Simulation summary

non-crystalline Al2O3 with 7.2 surface OH groups per square nanometer, reaction O-[C5H15N2Si]* + MoO2Cl2 → O-MoOCl2(O[C5H15N2Si])* at a full inhibitor layer of tris(dimethylamino)(methyl)silane (bound by SiMe(NMe2)3 + H* → SiC5H15N2* + C2H7N; 1.8 per nm²), 1.11 nm² supercell by r2SCAN+rVV10 (remark: not checked against measurements; one patch of a glass that a learned potential made; other bonds change too; the slab has a lower form) → ΔETS (vs. separated reactants) 0.02 eV, activation barrier from the adsorbed state 1.29 eV, reaction energy before product desorption, relative to the separated reactants -0.77 eV
otherwise Br-covered Si(001)-2×1, reaction SiH4(g) → SiH3* + H* (dissociative adsorption) at the two atoms of one dimer (bare Si and bare Si), 2.36 nm² cell by RPBE//r2SCAN+rVV10 (remark: not checked against measurements) → adsorption energy prior to reaction, negative for binding 0.06 eV, overall reaction energy, from the separated reactants to the product -1.60 eV
oxygen transfer from adsorbed MoOI to the Si-terminated (10-11) surface of hexagonal MoSi2 to form adsorbed MoI by r2SCAN+rVV10//rev-vdW-DF2 (remark: the same calculation in rev-vdW-DF2 missed its lab check) → activation energy from the adsorbed reactant 0.39 eV
the reaction SiH2Cl2* → SiH2Cl* + Cl* on Sc/Si-terminated ScSi(010) (axes c < a < b) by harmonic transition-state theory on RPBE//rev-vdW-DF2 (remark: it probably has a faster way to split; no saddle was found on the path) → lg(k_fwd/s⁻¹) at 200 °C 13.0, lg(k_fwd/s⁻¹) at 300 °C 13.1, lg(k_fwd/s⁻¹) at 400 °C 13.1, log10 of the reactive sticking coefficient at 300 °C 0.0
cristobalite-like GeSe2 (space group I-42d), H on Se's site by DD-RSH-CAM (remark: a charge may not be stable; this method missed its lab check) → (+/0) defect level above the top of the valence band 1.19 eV, donor ionization energy (+/0) 1.68 eV, acceptor ionization energy (0/−) 1.22 eV, (0/−) defect level below the bottom of the conduction band 1.65 eV
bare (0001) face of ruthenium, reaction Hf(NMe2)4 → Hf(NMe2)3* + NMe2* (Hf(NMe2)4 = tetrakis(dimethylamido)hafnium) at a full inhibitor layer of iodoethane (bound by EtI → C2H4* + I* + ½ H2; 2.5 per nm²), less one molecule per cell,, 1.57 nm² supercell by rev-vdW-DF2//r2SCAN+rVV10 (remark: not checked against measurements; the inhibitors move aside, over an unknown barrier) → ΔETS (vs. separated reactants) -0.23 eV, activation barrier from the adsorbed state 0.45 eV, transition-state destabilization by the inhibitor (positive if raised), inhibited minus uninhibited surface at their respective best sites 2.33 eV, reaction energy before product desorption, relative to the separated reactants -0.77 eV
gas-phase dissociation SnHMe3⁺ → SnHMe2 + CH3⁺ by ωB97M-V//ωB97X-D3(BJ) (remark: not checked against measurements) → D(0 K) 3.83 eV
As vacancy near the interface of Al2O3 on cation-terminated In0.5Ga0.5As(001), site bound to 2 Ga and 2 In in In0.5Ga0.5As, 4.8 Å from interface 2, where its lower cation-terminated (001) face meets Al2O3 by DFT-HSE06 (remark: one site in one model; one charge is only metastable; this method missed its lab check) → Et − Ev (+1/-1), In0.5Ga0.5As 0.64 eV, (+1/-1) charge transition level below the CBM of In0.5Ga0.5As -0.12 eV, thermodynamic transition level ε(+1/-1) relative to the valence band maximum of amorphous Al2O3 2.54 eV, EC − Et (+1/-1, a-Al2O3) 2.90 eV
tantalum disilicide (space group P6222, No. 180), Ta-rich by 0.2 at.% by r2SCAN + dilute-defect thermodynamics (remark: this method missed its lab check on diffusion in compounds; a lower path may exist) → total effective activation energy (vacancy formation plus migration) for diffusion perpendicular to the c axis by Ta vacancies at 300 °C 9.49 eV, Q_eff ⊥ c (300 °C, Si antisite-vacancy pair, formation + migration) 14.93 eV, Q2V,eff (⟂ c, 300 °C), E_f,2V + Em,2V 7.90 eV, effective activation energy for Ta interstitial-mediated diffusion in the basal plane at 300 °C (formation + migration) 5.94 eV
aqueous-phase scission of the silicon–germanium bond in SiH(GeH3)(OH)-GeH3 (a molecular model for SiGe) by the HF2⁻ ion, microsolvated by 3 extra waters, 1 mol/L etchant, associative route by ωB97M-V/SMD//B3LYP-D4 (remark: this method missed its lab check) → electronic energy of the third intermediate relative to the separated reactants (with the bond broken and a new group on the center) -37.0 kJ/mol, electronic energy of the fourth transition state (hydrogen transfer) relative to the isolated reactants -27.9 kJ/mol, Eel(product complex) − Eel(separated reactants) -149.8 kJ/mol
clean TiN(100), reaction Ru(EtCp)(dmpd) → Ru(dmpd)* + EtCp* (Ru(EtCp)(dmpd) = (2,4-dimethylpentadienyl)(ethylcyclopentadienyl)ruthenium) at a full inhibitor layer of butanal (bound by butanal → C4H7O* + ½ H2; 5.6 per nm²), 1.78 nm² supercell by r2SCAN+rVV10 (remark: not checked against measurements; a surface atom is drawn up, over an unknown barrier; from a constrained structure, not a true saddle) → ΔETS (vs. separated reactants) 6.10 eV, activation barrier from the adsorbed state 6.67 eV, transition-state destabilization by the inhibitor (positive if raised), inhibited minus uninhibited surface at their respective best sites 5.83 eV
elemental tantalum (space group Im-3m, No. 229), at a fixed hydrostatic pressure of −2 GPa by DFT-PBEsol → a-axis lattice constant 3.291 Å [expt.: Ta (cubic, Im-3m) at ambient pressure: a = 3.306 Å (powder)]
w-GaN, film orientation (0001), biaxial strain 0%, domain state: single by r2SCAN+rVV10 (remark: not checked against measurements) → stiffness matrix element C11 365 GPa, stiffness matrix element C12 137 GPa, stiffness matrix element C13 98 GPa, stiffness matrix element C33 404 GPa, stiffness matrix element C44 97 GPa
the reaction BH3* + F* → BH2* + HF* on Mo(110) precovered with 7.1 F per nm², 1.12 nm² cell by harmonic transition-state theory on r2SCAN+rVV10//rev-vdW-DF2 (remark: the same calculation in rev-vdW-DF2 missed its lab check on clean surfaces' barriers; the layer rearranges into a higher form than its reference, and a lower one may exist) → log10(kf/s⁻¹) at 200 °C, per site at unit coverages -2.3, log10(kf/s⁻¹) at 300 °C, per site at unit coverages 0.5, log10(kf/s⁻¹) at 400 °C, per site at unit coverages 2.6
C (space group Fd-3m), vacancy of C, in its lowest form at each charge by DD-r2SCAN (remark: the spin is unsure) → minimum principal component of the elastic dipole tensor for q = 0 (positive = expansive) -2.8 eV, intermediate eigenvalue of the elastic dipole tensor in charge state 0 (positive for lattice expansion) 5.7 eV, P1 in the 0 charge state (elastic dipole principal values ordered P1 ≥ P2 ≥ P3, positive for dilatation of the crystal) 5.7 eV
FeB-type HfSi (space group Pnma), r2SCAN structure, axes b < c < a by r2SCAN + Boltzmann transport with a constant mean free path (remark: not checked against measurements) → Δρ⊥/ρ0 (orbital, averaged over three axes, Bλ = 100 T·nm) 4.4 %, Δρ⊥/ρ0 (orbital, averaged over three axes, Bλ = 1000 T·nm) 130 %, three-axis-averaged longitudinal orbital magnetoresistance at Bλ = 100 T·nm 1.9 %, three-axis-averaged longitudinal orbital magnetoresistance at Bλ = 1000 T·nm 36 %
amorphous Ga-Zn-O with Ga:Zn = 1:1, Zn atom (neighbours O at 1.98, 2.00, 2.04 and 2.05 Å; H at 2.03 Å; nearest metal Ga at 2.82 Å; 1.9 Å from the defect) at an O vacancy holding one H (charge 0; as H on metal; the missing O was bonded to 2 Ga and 1 Zn; nearest metals Zn at 1.9 Å, Ga at 1.9 Å, Ga at 2.3 Å, Zn at 3.3 Å and Ga at 3.3 Å) by HSE06 on r2SCAN geometries (remark: not checked against measurements; a learned potential made the glass; the isotropic part lacks core polarization; this form is never the stable one in HSE06) → isotropic ⁶⁷Zn hyperfine coupling constant 7.1 MHz, principal value of A(⁶⁷Zn) with the smallest magnitude 6.1 MHz, ⁶⁷Zn HFC tensor principal value of intermediate magnitude 6.4 MHz, principal value of A(⁶⁷Zn) with the largest magnitude 8.7 MHz
amorphous In-Ga-O with In:Ga = 1:1, Ga atom (neighbours O at 1.78, 1.79 and 1.90 Å; nearest metal In at 2.93 Å; 1.79 Å from the defect) at an O vacancy (charge +1; the missing O was bonded to 1 In and 2 Ga; nearest metals In at 1.5 Å, Ga at 1.8 Å, Ga at 3.5 Å, Ga at 3.5 Å and In at 3.5 Å) by DFT-r2SCAN (remark: not checked against measurements; a learned potential made the glass; this method's Ga and In couplings were 30 to 70% too small in two measured radicals; the isotropic part lacks core polarization; this form is never the stable one in HSE06) → ⁶⁹Ga Fermi-contact hyperfine constant 523 MHz, principal hyperfine parameter Aii(⁶⁹Ga), smallest by absolute value 476 MHz, principal value of A(⁶⁹Ga) with the second-largest magnitude 477 MHz, ⁶⁹Ga hyperfine principal value (largest in magnitude) 616 MHz
perovskite SrTiO3 with 7 Zr for Ti in 8 formula units, one quasi-random cell, stress-free by DFT-PBEsol (remark: not checked against measurements) → ΔE vs. 0.125 SrTiO3 (perovskite) + 0.875 SrZrO3 (perovskite) 41.5 meV per formula unit
OH- and NH-terminated β-Si3N4(0001) (6.0 OH/nm², 6.0 NH/nm²), reaction O-H* + Hf(MeCp)2Me2 → O-Hf(MeCp)2Me* + CH4 (Hf(MeCp)2Me2 = dimethylbis(methylcyclopentadienyl)hafnium), lateral cell area 1.50 nm², under 10 Pa of gas by transition-state theory on ωB97M-V//r2SCAN+rVV10 (remark: not checked against measurements; the slab has a lower form) → activation energy from the local Arrhenius slope for gaseous product desorption at 250 °C 0.07 eV, log10 of the desorption rate constant of the gaseous product in s⁻¹ at 250 °C 12.1
NH3 adsorbed on zinc-blende ZnS(110), with one H2S for each top Zn, a third of them split into SH and H, coverage 0.82 per nm², intact by r2SCAN+rVV10 in VASP (remark: not checked against measurements; the surface is metastable, as it has a lower form; at best metastable, as a reacted form is lower in r2SCAN+rVV10) → E_ads (negative for stable adsorption) -0.49 eV
otherwise clean Ge0.875Sn0.125(001)(2×1) of an unrelaxed epilayer lattice-locked to germanium, −1.9% biaxial strain, reaction H* + H* → H2(g) (recombinative desorption) at the two atoms of one dimer (Ge-H and Ge-H), 2.56 nm² surface cell by rev-vdW-DF2//r2SCAN+rVV10 (remark: r2SCAN+rVV10 missed its lab check on barriers; a higher saddle may lie on the way; one random arrangement of the alloy; other bonds change too; the surface rearranged as it relaxed) → E_act 1.67 eV, Ea,rev (from adsorbed products) 0.95 eV
bixbyite diindium trioxide (space group Ia-3, No. 206), Ga_{In} defect, charge 0, on the In site with 6 O at 2.18 Å, atom: In with 6 O at 2.18 to 2.20 Å, 5.1 Å from the defect by HSE06 ΔSCF on r2SCAN geometries (remark: such values missed their lab check, which had only other elements) → indium 3d core-electron binding energy minus its value at the same site in the defect-free lattice 0.03 eV, In 3d binding energy minus its site-averaged value in the defect-free lattice -0.01 eV
non-crystalline Ta2O5 with 4.7 surface OH groups per square nanometer, reaction O-H* + Mo(NMe2)4 → O-Mo(NMe2)3* + HNMe2 (with further changes of bonds; Mo(NMe2)4 = tetrakis(dimethylamido)molybdenum), lateral cell area 1.27 nm², under 10 Pa of gas by transition-state theory on rev-vdW-DF2//r2SCAN+rVV10 (remark: this method missed its lab check on sticking probabilities; a spin crossing wasn't calculated; one patch of a glass that a learned potential made; the path was followed in a higher electronic state; the slab has a lower form; with estimated vibrations) → Arrhenius activation energy Ea with the adsorbed state as initial state, T = 250 °C 0.92 eV, log10 of the rate constant from the adsorbed state in s⁻¹ at 250 °C 10.3, log10 of the reaction probability per surface collision at 250 °C -3.1